{"compound": "rhombohedral CrFe11Si4", "space_group": "No. 166", "method": "DFT-HSE06", "calculated band gap [eV]": 0.00}
{"compound": "monoclinic Sn(HF2)F3", "space_group": "No. 15", "method": "r²SCAN+rVV10", "nearest neighbours (H–F) [Å]": 1.14, "nearest neighbours (Sn–F) [Å]": 1.89}
{"compound": "monoclinic MnGeO2Br", "space_group": "No. 11", "method": "r²SCAN+U+rVV10", "energy above hull [meV/atom]": 283, "density [g/cm³]": 4.79}
{"compound": "TiTa4B6", "space_group": "Cmmm", "method": "DFT-r2SCAN", "unscreened plasma energy of free electrons [eV]": 4.33, "least unscreened plasma energy over polarisations [eV]": 4.12, "lowest plasmon [eV]": 23.52, "plasmonic quality −ε1/ε2 at 633 nm": 0.04, "sunlight absorbed by an opaque piece [%]": 43, "daylight through a 10 nm film [%]": 26}
{"compound": "La2FeAgC", "space_group": "P4/mmm", "method": "DFT-r2SCAN", "largest spin moment within a sphere [μB]": 2.11}
{"compound": "BaIn4", "space_group": "C2/m", "method": "DFT-r2SCAN", "nearest neighbours (In–In) [Å]": 2.94, "nearest neighbours (Ba–In) [Å]": 3.59}
{"compound": "monoclinic C18H13Br2Cl", "space_group": "No. 5", "method": "DFT-HSE06", "calculated least direct gap [eV]": 3.83, "calculated band gap with spin-orbit coupling [eV]": 3.63}
{"compound": "rhombohedral Ta3Nb4Co6", "space_group": "No. 166", "method": "DFT-r2SCAN", "formation energy [eV per atom]": -0.11}